| Crystal | Symmetry | System | Method | Substitutional energy [eV] |
|---|---|---|---|---|
| PdAuSn8 | C2 | In substituting for Sn (site 1 of 2), 1 in 24 | PBEsol | 0.0 |